Computed values

According to r²SCAN, B<sub>5</sub>H<sub>2</sub>InO<sub>10</sub> (C2, No. 5) (remark: signs depend on the cell's orientation) has a second-order non-linear optical coefficient d22 of 0.53 pm/V, a second-order non-linear optical coefficient d23 of -0.36 pm/V, a second-order non-linear optical coefficient d14 of 0.27 pm/V and a second-order non-linear optical coefficient d16 of 0.07 pm/V.
According to r²SCAN, GdPS (Pnma) (at 600 K) has an ω at 50% κ<sub>ph</sub> accumulation (100 nm grains) of 73 cm^-1 and an ω at 90% κ<sub>ph</sub> accumulation (100 nm grains) of 166 cm^-1.